First-principles data

| Formula | Case | Theory | Remark | Result |
|---|---|---|---|---|
| Ge(111)-H surface | reaction H* + H* → H2(g) (recombinative desorption) at two neighbouring top atoms (Ge-H and Sn-H), 1.25 nm² supercell | HSE06-D3(BJ)//r2SCAN+rVV10 | r2SCAN+rVV10 missed its lab check on barriers | Ea 1.59 eV; ΔE‡_rev (adsorbed products) 0.42 eV |
| amorphous SiO2 with 4.1×10¹⁴ F atoms/cm² | ligand transfer F* + AlH(CH3)2 → H* + AlF(CH3)2, which hands H to a top Si atom (originally bonded to 3 O and 1 F), 1.45 nm² supercell | r2SCAN+rVV10 | this method missed its lab check on barriers; a higher saddle may lie on the way; one patch of a glass that a learned potential made; the surface is metastable, as it has a lower form | energy barrier from the adsorbed state 0.38 eV; transition state energy with respect to the separated reactants -0.32 eV; barrier for the reverse step, starting from the adsorbed products 0.45 eV; max_(i<j) (Ej − Ei) along the reaction path, including desorption 0.38 eV |
| β-Si3N4(0001) with 6.0 NH2 and 6.0 NH per nm² | reaction N-Ti(NH2)(NMe2)2* + NH3 → N-Ti(NH2)2(NMe2)* + HNMe2 (co-reactant's ligand exchange; following N-H* + Ti(NMe2)4 → N-Ti(NMe2)3* + HNMe2 and then N-Ti(NMe2)3* + NH3 → N-Ti(NH2)(NMe2)2* + HNMe2; the grafted Ti is bonded to one NH of the surface), 1.50 nm² cell | RPBE//r2SCAN+rVV10 | r2SCAN+rVV10 missed its lab check on barriers | reaction barrier with respect to the adsorbed initial state 1.26 eV; TS energy relative to isolated reactants 1.30 eV; ΔE‡_rev (adsorbed products → TS) 0.23 eV; effective activation barrier E_eff (maximum height of any state above any preceding state, desorption included) 1.30 eV |
| GaN(0001):Cl (3 Cl per 4 top Ga) | etch step *GaCl2 + *N + HF(g) + HF(g) → *GaCl2-F + *N-H + HF(g), where F is shared with Ga and Ga (HF splitting its H-F bond over GaCl2 and N, with a second HF as the proton's relay), 1.05 nm² supercell | RPBE//r2SCAN+rVV10 | not checked against measurements; a higher saddle may lie on the way; other bonds change too; the polar slab has an unscreened field; the saddle covers only a later part of the step | energy barrier from the adsorbed state 1.96 eV; transition state energy with respect to the separated reactants 2.25 eV; max_(i<j) (Ej − Ei) along the reaction path, including desorption 2.25 eV |
| otherwise clean AlAs(110) | reaction PHC(CH3)3* → PH* + H* + CH2C(CH3)2(g) (β-hydride elimination; the group's β H atom goes to a surface As atom that is bonded to its site) at two bonded surface atoms (Al-PHC(CH3)3 and As-H), 1.36 nm² cell | rev-vdW-DF2//r2SCAN+rVV10 | not checked against measurements; a lower path may exist | Ea 2.95 eV; ΔE‡_rev (adsorbed products) 0.52 eV |
| Si(100)-(2×1) surface with every surface dimer terminated by one H per atom | etch step (*Si)Si(OH)3 + H2O(g) + H2O(g) → *SiH + H2O(g) + Si(OH)4(g) (H2O breaking the last Si-Si back bond, with a second H2O as the proton's relay; once the site has reacted with 2 H2O), 1.18 nm² supercell | RPBE//r2SCAN+rVV10 | r2SCAN+rVV10 missed its lab check on barriers; a higher saddle may lie on the way; the saddle may be that of another motion | energy barrier from the adsorbed state 1.20 eV; transition state energy with respect to the separated reactants 0.75 eV; barrier for the reverse step, starting from the adsorbed products 2.27 eV |
| (110)-oriented germanium in which every top surface atom carries one F atom | etch step (*Ge)GeF3 + HF(g) → *GeH + GeF4(g) (HF breaking the last Ge-Ge back bond; once the site has reacted with 2 F2), cell area 1.36 nm² | RPBE//r2SCAN+rVV10 | r2SCAN+rVV10 missed its lab check on barriers | activation energy Ea with respect to the adsorbed reactant state 2.25 eV; TS energy relative to isolated reactants 2.28 eV |
| Si0.5Ge0.5(100)-(2×1), with one H on each dimer atom | etch step Cl2(g) → Cl (on the site's neighbour Ge) + Cl (on the site's own Si), with the surface's Si-Ge parted (the first reaction of Cl2 near the Si-Si back bond of (*Ge)(*GeH)(*Si)SiH), at a site with one Si that starts bonded to H at 1.49, Si at 2.36, Ge at 2.40 and Ge at 2.45 Å, 1.22 nm² cell | r2SCAN+rVV10 | this method missed its lab check on barriers; another bond may react more easily; one random arrangement of the alloy | activation energy Ea with respect to the adsorbed reactant state 0.32 eV; TS energy relative to isolated reactants 0.05 eV; reverse barrier 3.32 eV; Ea,overall (largest value of later-state energy minus earlier-state energy) 0.32 eV |
| hydroxylated monoclinic HfO2(001), with 7.6 bridging OH per nm² | reaction O-H* + O-SiCl3* → (O)2SiCl2* + HCl (later ligand exchange; following O-H* + SiCl4 → O-SiCl3* + HCl; the grafted Si is bonded to two O and one OH of the surface), 1.06 nm² cell | rev-vdW-DF2//r2SCAN+rVV10 | r2SCAN+rVV10 missed its lab check on barriers; the forward barrier counts from a state in which a bond has already changed | activation energy from an intermediate 0.82 eV; Ea,rev from an intermediate 0.79 eV; effective activation barrier E_eff (maximum height of any state above any preceding state, desorption included) 0.93 eV |
| clean (111) surface of Ag | reaction WCl5 → WCl4* + Cl* (dissociative adsorption), 1.15 nm² supercell | rev-vdW-DF2//r2SCAN+rVV10 | r2SCAN+rVV10 missed its lab check on barriers | energy barrier measured from the adsorbed state 0.43 eV; ETS relative to separated reactants -0.81 eV; reverse barrier 0.26 eV; overall kinetic barrier (largest cumulative energy climb between any state and a later one) 0.43 eV |
| clean InAs(001) β2(2×4) | reaction GaCl3(g) → GaCl2* + Cl* (dissociative adsorption; GaCl2 goes to the As atom and Cl to the In atom) at a threefold atom at the trench's edge and the dimer atom that it bears (bare In and bare As), 2.96 nm² supercell | rev-vdW-DF2//r2SCAN+rVV10 | r2SCAN+rVV10 missed its lab check on barriers; a lower path may exist | energy barrier measured from the adsorbed state 0.61 eV; ETS relative to separated reactants -0.88 eV; reverse barrier 0.04 eV |
| fluorinated rutile SnO2(110) surface with F coverage of 9.3 nm⁻² | ligand transfer F* + Hhfac → hfac* + HF, which hands hfac to a top Sn atom (originally bonded to 5 O and 1 F), 1.29 nm² supercell | RPBE//r2SCAN+rVV10 | r2SCAN+rVV10 missed its lab check on barriers; a lower path may exist; sensitive to the slab's thickness | energy barrier from the adsorbed state 1.51 eV; transition state energy with respect to the separated reactants 1.85 eV; barrier for the reverse step, starting from the adsorbed products 0.34 eV |
| amorphous Si2N2O with 1.7 × 10¹⁴ NH2/cm², 3.4 × 10¹⁴ OH/cm² and 3.4 × 10¹⁴ NH/cm² | etch step (*NH)(*O)SiF2 + HF(g) → (*NH)SiF3 + *OH (HF breaking the Si-O back bond; once the site has reacted with 1 HF), Si site (starting bonds F 1.58, F 1.60, O 1.62, N 1.68 Å) whose 1.62 Å bond is broken, cell area 1.18 nm² | rev-vdW-DF2//r2SCAN+rVV10 | r2SCAN+rVV10 missed its lab check on barriers; a higher saddle may lie on the way; its edge-sharing tetrahedra may be unusually reactive; one patch of a glass that a learned potential made; one site of one small amorphous model; the surface is metastable, as it has a lower form | activation energy Ea with respect to the adsorbed reactant state 1.83 eV; TS energy relative to isolated reactants 0.84 eV; reverse barrier 1.03 eV |
| bare AlN(10-10) | reaction MeOH → OMe* + H* (dissociative adsorption), 0.93 nm² cell | RPBE//r2SCAN+rVV10 | r2SCAN+rVV10 missed its lab check on barriers | energy barrier measured from the adsorbed state 0.07 eV; ETS relative to separated reactants -0.87 eV; reverse barrier 1.53 eV |
| hydroxylated α-Al2O3(0001) with 15.3 bridging OH per nm² | reaction O-H* + Cu(hfac)(vtms) → O-Cu(vtms)* + Hhfac (first ligand exchange; vtms = vinyltrimethylsilane), cell area 1.37 nm² | RPBE//r2SCAN+rVV10 | r2SCAN+rVV10 missed its lab check on barriers; a higher saddle may lie on the way; no saddle was found | reaction barrier with respect to the adsorbed initial state 0.56 eV; effective activation barrier E_eff (maximum height of any state above any preceding state, desorption included) 1.95 eV |
| (0001) facet of LaF3 | ligand transfer F* + Al(CH3)3 → CH3* + AlF(CH3)2, which hands CH3 to a top La atom (originally bonded to 9 F; already with 1 CH3 in place of as many F), 1.33 nm² supercell | RPBE//r2SCAN+rVV10 | r2SCAN+rVV10 missed its lab check on barriers; a higher saddle may lie on the way; a lower path may exist | energy barrier from the adsorbed state 1.56 eV; transition state energy with respect to the separated reactants 1.45 eV; barrier for the reverse step, starting from the adsorbed products 0.42 eV |
| GeO2(110) (rutile, P4_2/mnm, clean surface) | etch step CHF3(g) → CHF2 (on 1 O) + F (on 1 Ge) (CHF3 breaking its C-F bond), cell area 1.07 nm² | r2SCAN+rVV10 | not checked against measurements; a lower path may exist; sensitive to the slab's thickness | activation energy Ea with respect to the adsorbed reactant state 1.14 eV; TS energy relative to isolated reactants 0.45 eV; reverse barrier 2.16 eV; Ea,overall (largest value of later-state energy minus earlier-state energy) 1.14 eV |
| OH-terminated amorphous Ta2O5 (4.7 OH/nm²) | reaction O-Zr(NMe2)3* + H2O → O-Zr(NMe2)2(OH)* + HNMe2 (co-reactant's ligand exchange; following O-H* + Zr(NMe2)4 → O-Zr(NMe2)3* + HNMe2; the grafted Zr is bonded to two O and one OH of the surface), 1.27 nm² supercell | RPBE//r2SCAN+rVV10 | r2SCAN+rVV10 missed its lab check on barriers; a higher saddle may lie on the way; one patch of a glass that a learned potential made; the reference surface relaxed to a lower form; the starting fragment isn't quite the equation's | energy barrier measured from the adsorbed state 0.95 eV; ETS relative to separated reactants 0.49 eV |
| (110) facet of ZnF2 | ligand transfer F* + SiHCl(CH3)2 → H* + SiFCl(CH3)2, which hands H to a top Zn atom (originally bonded to 5 F), 1.65 nm² supercell | RPBE//r2SCAN+rVV10 | r2SCAN+rVV10 missed its lab check on barriers; a lower path may exist; the barrier may be largely the molecule's release from another site | energy barrier from the adsorbed state 1.54 eV; transition state energy with respect to the separated reactants 1.53 eV; barrier for the reverse step, starting from the adsorbed products 1.91 eV |
| InF3(01-12) | ligand transfer F* + HI → I* + HF, which hands I to a top In atom (originally bonded to 6 F), 1.17 nm² cell | rev-vdW-DF2//r2SCAN+rVV10 | r2SCAN+rVV10 missed its lab check on barriers | energy barrier from the adsorbed state 0.16 eV; transition state energy with respect to the separated reactants -0.20 eV; barrier for the reverse step, starting from the adsorbed products 0.87 eV |
| m-ZrO2(-111) surface hydroxylated with 4.5 bridge-bonded OH per nm² | reaction O-H* + SiH2Cl2 → O-SiH2Cl* + HCl (first ligand exchange), 1.33 nm² supercell | rev-vdW-DF2//r2SCAN+rVV10 | r2SCAN+rVV10 missed its lab check on barriers; a higher saddle may lie on the way; the saddle covers only part of the step | energy barrier measured from the adsorbed state 0.46 eV; ETS relative to separated reactants -1.04 eV; ΔE‡_overall, largest rise from any state to a subsequent one, desorption step included 1.42 eV |
| otherwise clean GaAs(110) | reaction AsH3(g) + CH3* → AsH2* + CH4(g) (exchange with a surface group; the molecule's H atom bonds to the surface group's C atom, and the rest of the molecule stays on the surface) at a surface Ga atom, a neighbouring As bears H, 1.35 nm² cell | r2SCAN+rVV10 | not checked against measurements | energy barrier measured from the adsorbed state 1.02 eV; ETS relative to separated reactants 0.31 eV; ΔE‡_rev (adsorbed products) 1.44 eV |
| hydroxylated β-Ga2O3(010) with surface densities of 5.8 nm⁻² terminal OH and 5.8 nm⁻² bridging OH | etch step *Ga + *OH + HBr(g) → *Ga-Br + H2O(g) (HBr turning OH into H2O), cell area 1.37 nm² | r2SCAN+rVV10 | not checked against measurements; a barrierless path may exist; a higher saddle may lie on the way; the saddle covers only a later part of the step | activation barrier with respect to the path's initial configuration 0.21 eV; TS energy relative to isolated reactants -0.87 eV |
| amorphous Zn2SiO4 | reaction Zn-O + H2 → Zn-H + H-O of one molecule with one Zn-O bond, at one 3.36 Å bond picked for a low transition state, with the attacked Zn bonded to 3 O, and the leaving O to 1 Si and 2 Zn at angles of 65°, 113° and 139° to the bond | rev-vdW-DF2 on r2SCAN+rVV10 geometries | barely checked against measurements; a learned potential made the glass; other bonds change too; probably about 0.2 eV too low, to judge by coupled cluster on molecules; the search is unsure in glasses with a metal; reducing the cations instead may be far more favourable; the attacked bond doesn't fully break; a higher saddle may lie on the way | energy barrier relative to the most stable pre-reaction complex at the bond 0.27 eV |
| HfF4(100) with a single HfF4 unit added | ligand transfer F* + Sn(acac)2 → acac* + SnF(acac), which hands acac to the added Hf atom (originally bonded to 6 F), 1.52 nm² supercell | HSE06-D3(BJ)//r2SCAN+rVV10 | r2SCAN+rVV10 missed its lab check on barriers; a lower path may exist | energy barrier from the adsorbed state 0.06 eV; transition state energy with respect to the separated reactants -1.57 eV; barrier for the reverse step, starting from the adsorbed products 0.96 eV |
| otherwise unpassivated InP(110) surface | reaction C2H5* + H* → C2H6(g) (recombinative desorption) at two top atoms that face each other across a trough (In-C2H5 and P-H), 1.47 nm² supercell | RPBE//r2SCAN+rVV10 | r2SCAN+rVV10 missed its lab check on barriers | Ea 1.11 eV; ΔE‡_rev (adsorbed products) 1.90 eV |
| hydroxylated hexagonal La2O3(0001) (10.0 OH nm⁻²) | reaction OH* + NH3 → NH2* + H2O (surface group's replacement), 1.20 nm² supercell | ωB97M-V//r2SCAN+rVV10 | not checked against measurements; a higher saddle may lie on the way; a lower path may exist; the product isn't quite the equation's; the saddle covers only a later part of the step | energy barrier measured from the adsorbed state 1.50 eV; ETS relative to separated reactants 0.93 eV |
| bare wurtzite ZnO(10-10) | reaction SiH(NMe2)3 → SiH(NMe2)2* + NMe2* (dissociative adsorption), 1.34 nm² cell | rev-vdW-DF2//r2SCAN+rVV10 | r2SCAN+rVV10 missed its lab check on barriers; a lower path may exist; crowded by its periodic images; the saddle may be that of another motion | energy barrier measured from the adsorbed state 0.32 eV; ETS relative to separated reactants -1.72 eV; reverse barrier 0.01 eV; overall kinetic barrier (largest cumulative energy climb between any state and a later one) 0.32 eV |
| otherwise unpassivated GaN(10-10) surface | reaction H* + H* → H2(g) (recombinative desorption) at two bonded surface atoms (B-H and N-H), 1.32 nm² supercell | ωB97M-V//r2SCAN+rVV10 | r2SCAN+rVV10 missed its lab check on barriers | Ea 2.19 eV; ΔE‡_rev (adsorbed products) 1.51 eV |